## RaGeSi5N8 (Pmn2_1), B-for-Si substitution
the study of a defect (r2SCAN, against HSE06's band edges, with one trapped carrier's self-interaction removed) results
dopant E_form (mid-gap Fermi level): 1.26 eV

## rubidium zinc tin sulfide (Rb12Zn17SnS24) (C2), Li-for-Zn substitution
the study of a defect (r2SCAN, against HSE06's band edges, with one trapped carrier's self-interaction removed) results
dopant E_form (mid-gap Fermi level): -0.14 eV